DFT results

Cu substituting for one Si atom in the top layer of Si/Ti-terminated Ti$_{5}$Si$_{3}$(0001) by BEEF-vdW on rescaled rev-vdW-DF2 geometries (remark: the same calculation in rev-vdW-DF2 missed its lab check on pure metals) → ΔE$_{sub}$ (Cu from Cu(s), Si to Si(s)) 1.83 eV, energy of the impurity at this site relative to the same kind of site 5.1 Å deep (negative means more stable here) -0.34 eV
Nb_Zr substitutional defect in amorphous Ru$_{50}$Zr$_{50}$, mean of the per-site values by PBEsol on r2SCAN geometries (remark: not checked against measurements; a learned potential made the glass; only 1 site gave a value) → substitutional energy with respect to bulk niobium and bulk zirconium 0.71 eV
Rh substituting for one Ta atom at a depth of 4.6 Å in Ta(110) by rev-vdW-DF2 (remark: this method missed its lab check on pure metals) → ΔE$_{sub}$ (Rh from Rh(s), Ta to Ta(s)) -1.37 eV
Rh substituting for one Si atom at a depth of 3.1 Å in Si-terminated PtSi(011), c > a > b cell setting by rev-vdW-DF2 (remark: this method missed its lab check on pure metals) → ΔE$_{sub}$ (Rh from Rh(s), Si to Si(s)) 1.53 eV, energy of the impurity at this site relative to the same kind of site 5.1 Å deep (negative means more stable here) -0.11 eV
Pt in place of one Si atom 5.4 Å below the Si-terminated C49-TiSi2(021) surface, axes a < c < b by r2SCAN+rVV10 on rescaled rev-vdW-DF2 geometries (remark: the same calculation in rev-vdW-DF2 missed its lab check on pure metals; the real surface would probably be partly covered by its own adatoms) → ΔE$_{sub}$ (Pt from Pt(s), Si to Si(s)) 0.34 eV
H substituting for one Mo atom at a depth of 4.6 Å in Mo(100), including vacancy formation, with H sitting at the side of the vacancy by r2SCAN+rVV10 on rescaled rev-vdW-DF2 geometries (remark: the same calculation in rev-vdW-DF2 missed its lab check on pure metals) → replacement energy of Mo by H, with ½ H$_{2}$(g) as the H source and solid Mo as the Mo reservoir 3.12 eV
Ag substituting for one Mo atom at a depth of 4.6 Å in Si-terminated hexagonal MoSi$_{2}$(10$\bar{1}$1) by BEEF-vdW on rescaled rev-vdW-DF2 geometries (remark: the same calculation in rev-vdW-DF2 missed its lab check on pure metals) → ΔE$_{sub}$ (Ag from Ag(s), Mo to Mo(s)) 3.65 eV
K on Ta's site in amorphous Ir45Ta55, mean over sites by DFT (r2SCAN) (remark: not checked against measurements; a learned potential made the glass; only 2 sites gave a value) → substitutional energy with respect to bulk potassium and bulk tantalum 6.06 eV